Calculated properties

Formula, System, Functional, Remark, "min(apc, bpc, cpc) [angstrom]", Median of the three pseudocubic lattice parameters [angstrom], Longest edge of the pseudocubic cell [angstrom]
"N-doped m-HfO2 (P21/c), 9.38% of anion sites substituted, with 4.69% compensating O vacancies", "no external stress, supercell composition Hf32O55N6", HSE06, not checked against measurements, 5.132, 5.160, 5.286
"Mg-doped monoclinic Hf0.5Zr0.5O2 (P21/c) with 3.12% of cation sites doped, charge-compensating O vacancies on 1.56% of O sites and uncompensated O vacancies on a further 3.12%", "no applied stress, one SQS realization with cell contents Zr16Hf15MgO61", HSE06, not checked against measurements, 5.133, 5.172, 5.303
tetragonal (P42/nmc) Hf0.75Zr0.25O2 with Ga on 6.25% of the cation sites and compensating vacancies on 1.56% of the O sites, "stress-free, one quasi-random Hf23Zr7Ga2O63 cell", r²SCAN, "not checked against measurements; the tetragonal cell is distorted, and is tetragonal only on average; the atoms moved further after the cell was relaxed, which leaves some stress", 5.066, 5.076, 5.194
antipolar Pbca phase of ZrO2 with B substituted on 6.25% of the cation sites and 1.56% of the O sites vacant for charge compensation, "no applied stress, one SQS realization with cell contents Zr30B2O63", r²SCAN, not checked against measurements, 5.078, 5.082, 5.252
"tetragonal (P42/nmc) phase of HfO2 doped with In on 6.25% of cation sites, with 1.56% of the O sites vacant for charge compensation", "in-plane cell vectors of the polar phase's (001) plane scaled by 0% biaxial strain, own orientation of lowest energy, one special quasi-random Hf30In2O63 cell", r²SCAN, "not checked against measurements; the tetragonal cell is distorted, and is tetragonal only on average", 5.040, 5.093, 5.248
"barium-doped Hf0.75Zr0.25O2, monoclinic P21/c polymorph, 3.12% cation-site substitution, 1.56% of O sites vacant as compensation", "no applied stress, one SQS realization with cell contents Hf23Zr8BaO63", r²SCAN, not checked against measurements, 5.125, 5.222, 5.308
antipolar Pbca phase of ZrO2 with Sc substituted on 6.25% of the cation sites and 1.56% of the O sites vacant for charge compensation, "in-plane cell vectors of the polar phase's (001) plane scaled by +3% biaxial strain, own orientation of lowest energy, one special quasi-random Zr30Sc2O63 cell", r²SCAN, not checked against measurements, 4.928, 5.223, 5.434
antipolar orthorhombic (Pbca) ZrO2 with Dy on 12.5% of the cation sites and compensating vacancies on 3.12% of the O sites, "stress-free, one quasi-random Zr28Dy4O62 cell", r2SCAN+rVV10, not checked against measurements, 5.084, 5.147, 5.276